Computed values

r²SCAN+D4 gives orthorhombic LiBiTe2 (Fdd2) a potential well depth ΔE of the polar state of 4.8 meV atom⁻¹ and a ferroelectric switching barrier of 4.8 meV atom⁻¹.
r2SCAN meta-GGA gives monoclinic Fe2InO4 (C2/m) a potential well depth ΔE of the polar state of 0.0 meV atom⁻¹ and a ferroelectric switching barrier of 0.0 meV atom⁻¹.